With DFT (PBEsol), we obtain for NbRuSr₂O₆ (C2/m) (+2% [010] uniaxial strain) an a-axis lattice constant of 9.634 Å, a lattice parameter b of 5.690 Å, a c of 5.559 Å, a density of 6.203 g/cc, an average distance from each atom to its closest neighbor of 2.101 Å and a shortest Nb–X distance (X in the first shell) of 1.969 Å.